manganese disulphide (MnS2) [R-3m], nanosheet, 1 layer
functional: vdW-DF2
net spin moment: 1.0 μB per atom

Rb2Pt3S4 [Fmmm], O substituting for S, 1 in 16
functional: DD-RSH-CAM
calculated largest energy gap near the Fermi level: 3.258 eV
calculated E_LUMO − E_HOMO: 3.258 eV

L12 VPd3
functional: DFT (r2SCAN)
DOS within ~0.4 eV of EF: 1.090 states/eV per atom
spin polarisation in the vicinity of the Fermi level: 68.56 %
maximum site-projected spin moment: 1.781 μ_B

Sc3Ir3BGe2 [P31m], neutral B interstitial, 27-atom cell, from the pure elements
functional: MACE-MPA-0 (machine-learned potential)
formation energy: 0.9 eV